## Ti3Rh2Ir (P4/mmm), 193Ir Mössbauer spectrum
r²SCAN results
Ir Mössbauer isomer shift with respect to iridium metal: 1.36 mm/s

## Ir2ZnB (P63/mmc, #194), Mössbauer signal from 193Ir nuclei
r²SCAN results
Ir Mössbauer isomer shift with respect to iridium metal: -0.38 mm/s

## MgIrZn (Imma), 193Ir Mössbauer spectrum
r²SCAN results
Ir Mössbauer isomer shift with respect to iridium metal: 0.14 mm/s

## YMgIrPd (F-43m, #216), Mössbauer signal from 193Ir nuclei
r²SCAN results
Ir Mössbauer isomer shift with respect to iridium metal: 1.21 mm/s
Mössbauer quadrupole splitting of iridium: 0.00 mm/s

## ZrIrCu (Cmcm, #63), Mössbauer signal from 193Ir nuclei
r²SCAN results
Ir Mössbauer isomer shift with respect to iridium metal: 1.84 mm/s

## Mn2Fe2NiIrGa2 (P-4m2, #115), Mössbauer signal from 193Ir nuclei
r²SCAN results
Ir Mössbauer isomer shift with respect to iridium metal: 0.09 mm/s

## Y2MgIr (P4/mmm), 193Ir Mössbauer spectrum
r²SCAN results
Ir Mössbauer isomer shift with respect to iridium metal: 1.70 mm/s

## WTcIr2 (Cmcm, #63), Mössbauer signal from 193Ir nuclei
r²SCAN results
Ir Mössbauer isomer shift with respect to iridium metal: 0.91 mm/s

## CaIrP (I41md, #109), Mössbauer signal from 193Ir nuclei
r²SCAN results
Ir Mössbauer isomer shift with respect to iridium metal: 0.89 mm/s

## La8Ir3PTe3 (R-3m, #166), Mössbauer signal from 193Ir nuclei
r²SCAN+rVV10 results
Ir Mössbauer isomer shift with respect to iridium metal: 3.73 mm/s

## YIr2Ge2 (I4/mmm), 193Ir Mössbauer spectrum
r²SCAN results
Ir Mössbauer isomer shift with respect to iridium metal: -0.71 mm/s

## CaCoIrP2 (I-4m2), 193Ir Mössbauer spectrum
r²SCAN results
Ir Mössbauer isomer shift with respect to iridium metal: -0.18 mm/s

## SrCrIrO6 (P312), 193Ir Mössbauer spectrum
r²SCAN results
Ir Mössbauer isomer shift with respect to iridium metal: 0.64 mm/s

## Ni3IrGa4 (I4/mmm, #139), Mössbauer signal from 193Ir nuclei
r²SCAN results
Ir Mössbauer isomer shift with respect to iridium metal: -0.60 mm/s

## La2IrPdP2O2 (P-4m2, #115), Mössbauer signal from 193Ir nuclei
r²SCAN results
Ir Mössbauer isomer shift with respect to iridium metal: -0.20 mm/s

## SrIrPdGa2 (I-4m2, #119), Mössbauer signal from 193Ir nuclei
r²SCAN results
Ir Mössbauer isomer shift with respect to iridium metal: -0.29 mm/s

## LiBaIrF6 (P312, #149), Mössbauer signal from 193Ir nuclei
r²SCAN results
Ir Mössbauer isomer shift with respect to iridium metal: -3.12 mm/s

## Zr3NiIr2ZnGa2 (Amm2, #38), Mössbauer signal from 193Ir nuclei
r²SCAN results
Ir Mössbauer isomer shift with respect to iridium metal: 1.76 mm/s

## La6NiIr2 (P21/c, #14), Mössbauer signal from 193Ir nuclei
r²SCAN results
Ir Mössbauer isomer shift with respect to iridium metal: 3.08 mm/s

## IrCl4F6 (P21/c, #14), Mössbauer signal from 193Ir nuclei
r²SCAN+rVV10 results
Ir Mössbauer isomer shift with respect to iridium metal: 0.31 mm/s

## Ti2IrZn (Cmcm, #63), Mössbauer signal from 193Ir nuclei
r²SCAN results
Ir Mössbauer isomer shift with respect to iridium metal: 1.73 mm/s

## Hf6IrBi2 (P-62m, #189), Mössbauer signal from 193Ir nuclei
r²SCAN results
Ir Mössbauer isomer shift with respect to iridium metal: 2.47 mm/s

## Ba2PdIrO6 (C2/m, #12), Mössbauer signal from 193Ir nuclei
r²SCAN results
Ir Mössbauer isomer shift with respect to iridium metal: -0.53 mm/s

## Mg2FeIrGe2 (Ibam, #72), Mössbauer signal from 193Ir nuclei
r²SCAN results
Ir Mössbauer isomer shift with respect to iridium metal: -0.63 mm/s